compound & space group & case & functional & result \\
\hline
CsBaSi$_2$NH$_6$F$_{22}$ & P1, No. 1 & start: HSE06 & GW (G0W0 from HSE06) & calculated band gap 11.3 eV \\
Na$_2$FeIrO$_6$ & R$\bar{3}$, No. 148 & - & r2SCAN+U & volume 11 Å³/atom \\
Ni$_{10}$Co$_7$Fe$_6$Si$_7$O$_{40}$ & Cm, No. 8 & - & HSE & calculated band gap 2.3 eV \\
Ta$_3$MoMn$_4$ & Im$\bar{3}$m, No. 229 & - & GGA-PBEsol & logarithmic mean energy of the phonons that couple 21.8 meV; product of λ and the phonons' mean square energy 201 meV² \\
Sr3AsP & R3c & - & r²SCAN & density 3.40 g/cm³; energy above competing phases 26 meV/atom; cohesive energy 3.60 eV/atom \\
BaReO$_3$ & C2/m, No. 12 & - & HSE & calculated least direct gap 1.75 eV; density 7.22 g/cm³; energy above competing phases -42 meV/atom \\
Ba2CrMn2P2O2 & I4/mmm & - & r²SCAN & bulk modulus 73 GPa \\
Zr$_2$Re$_3$Os & P6$_3$/mmc, No. 194 & - & r²SCAN & density 15.01 g/cm³; cohesive energy 7.46 eV/atom; states at Fermi level 0.74 per eV per atom \\